PBEsol ΔSCF on HSE06 geometries run on m-phase HfO2(001) on an amorphous SiO2 layer, O atom (bonded to 3 Hf at 2.02 to 2.09 Å; 2.5 Å from the defect's centre; 3.3 Å into the monoclinic HfO2 from the interface) at an O vacancy (charge -1; spin moment 1 μB; 2.5 Å into the monoclinic HfO2 from the interface) in a stack (remark: atoms' shifts narrowly missed their lab check; one small model of the interface) finished: initial-state part of the O 1s XPS chemical shift, measured from the mean line position within the monoclinic HfO2 with the defect absent = -0.46 eV, final-state relaxation contribution to the O 1s BE shift relative to the average for atoms inside pristine monoclinic HfO2 = -0.04 eV
r²SCAN ΔSCF on r²SCAN+rVV10 geometries run on β-Si3N4(0001) with 6.0 Si-H and 6.0 NH per nm², O atom (in HO2; bonded to O, and to Si of the surface) of reacted O2 (turned into HO2 (with H from the slab, on Si)), coverage 0.67 per nm² (remark: not checked against measurements; other products may be lower) finished: O 1s binding-energy shift excluding final-state relaxation, relative to O coordinated to 2 H in gaseous H2O = 0.60 eV
r²SCAN ΔSCF on r²SCAN+rVV10 geometries run on (101)-oriented α-cristobalite SiO2 with a single-silanol surface concentration of 4.9 × 10¹⁴ cm⁻², O atom (in C12H14O3Y; bonded to 2 O) of the adsorbed product of the step O-Y(MeCp)2* + O3 → O-Y(MeCp)(MeCpO3)* (earlier: Y(MeCp)3 binds at O-H and loses MeCp as MeCpH), coverage 0.61 per nm² (remark: its lab check passed, but had no case like this; the product may have lower forms) finished: O 1s BE shift from the substrate line (initial-state part only) = 2.66 eV
r²SCAN ΔSCF on r²SCAN+rVV10 geometries run on fluorinated monoclinic HfO2(001) surface with 7.6 bridging F atoms per nm², O atom (bonded to O and 2 Hf of the surface) of adsorbed atomic O, coverage 0.95 per nm² (remark: not checked against measurements; one of several forms of this termination; the surface is metastable, as it has a lower form) finished: O 1s binding-energy shift excluding final-state relaxation, relative to O coordinated to 2 H in gaseous H2O = 2.25 eV
PBEsol ΔSCF on HSE06 geometries run on amorphous ZrO2 film on amorphous Al2O3, O atom (bonded to 3 Zr at 2.01 to 2.17 Å; 2.4 Å from the defect's centre; 1.5 Å into the amorphous ZrO2 from the interface) at an O vacancy (charge -1; spin moment 1 μB; 0.1 Å into the amorphous Al2O3 from the interface) in a stack (remark: atoms' shifts narrowly missed their lab check; one small model of the interface) finished: initial-state O 1s binding energy shift relative to the same atom in the defect-free structure = 0.02 eV, final-state component of the O 1s CLS vs. the same atom in the defect-free cell = 0.01 eV
r²SCAN ΔSCF on r²SCAN+rVV10 geometries run on hydroxylated bixbyite In2O3(111) surface with 3.4 bridging OH groups per nm², O atom (in HO2; bonded to O, and to 2 In of the surface) of the adsorbed product of the step OH* + H2O2 → OOH* + H2O, coverage 0.56 per nm² (remark: not checked against measurements; the product may have lower forms) finished: initial-state O 1s binding-energy shift referenced to O with H and O neighbors in gas-phase H2O2 = -1.30 eV
r²SCAN ΔSCF on r²SCAN+rVV10 geometries run on hydroxylated α-Al2O3(0001) termination with 15.3 μ-OH/nm², surface O atom (bonded to 2 Al, and to Sb of the adsorbate; accepting an H bond from O; 0.1 Å above the adsorbate-free surface's top heavy atom) beside the adsorbed product of the step O-H* + Sb(NMe2)3 → O-Sb(NMe2)2* + HNMe2, coverage 0.73 per nm² (remark: its lab check passed, but had no case like this; the product may have lower forms) finished: O 1s BE shift from the substrate line (initial-state part only) = 0.47 eV
r²SCAN ΔSCF on r²SCAN+rVV10 geometries run on hydroxylated hexagonal La2O3(0001), with 10.0 OH per nm², surface O atom (bonded to 2 H and 2 La; donating 2 H bonds to O; 0.3 Å above the adsorbate-free surface's top heavy atom) beside intact adsorbed hexafluoroacetylacetone (enol), coverage 0.83 per nm² (remark: its lab check passed, but had no case like this; one of several forms of this termination; the surface is metastable, as it has a lower form; the substrate's O line converged slowly; a bond of the surface opens) finished: O 1s BE shift from the substrate line (initial-state part only) = 2.53 eV